Fr2NaLiTe2 [P-4m2] was studied in PET-MAD-S 1.6 (machine-learned potential), where its FrNaTe–FrLiTe mixing energy (P4/nmm endmembers as reference) equals 16.59 meV per atom.
tetragonal ordered FrNa$_{0.75}$Li$_{0.25}$Te [I$\bar{4}$2m, No. 121] was studied in HSE, where its FrNaTe–FrLiTe mixing energy (P4/nmm endmembers as reference) equals 7.900 meV per atom.